Computed values

* tetragonal NSc₂TiZn (P4/mmm), -4.5% uniaxial strain along [001]: PBEsol+DMFT maximum dynamically screened moment of a d shell in the paramagnetic state 0.280 μB, largest equal-time local magnetic moment of any d shell 1.611 μB, effective mass enhancement 1.162
* HfNbCrN3 (C2/m): DFT (PBEsol) (remark: not the ground state) E_f -1.2 eV/atom
* triclinic C₄H₄GaI₃N₂ (P1̄), -1.2% biaxial strain in the (010) plane: r2SCAN+D3(BJ) conduction-band effective mass 4.84 m0
* hexagonal GaYZn (P6̄m2): PET-OMAD-S (machine-learned potential) atomic volume 19 Å³ per atom